Computed values

Task: estimate the HSE result for orthorhombic Ba2HfOS3 (Immm).
Answer: calculated minimum vertical band gap 2.619 eV

Task: estimate the HSE result for Sr2NH (R-3m).
Answer: calculated minimum vertical band gap 2.719 eV